DFT results

r2SCAN+rVV10 predicts that MeCHO adsorbed on α-cristobalite SiO2(101) with 4.9 single silanols per nm² (molecularly adsorbed at 0.61 per nm²) (remark: at best metastable, as a reacted form is lower in r2SCAN+rVV10) has a shortest H···O hydrogen-bond distance (surface O-H donor) of 1.75 angstrom, a largest change in C-C bond length on adsorption of -0.016 angstrom, a largest adsorption-induced change in C-O bond length of 0.016 angstrom and a largest adsorption-induced change in C-H bond length of -0.012 angstrom.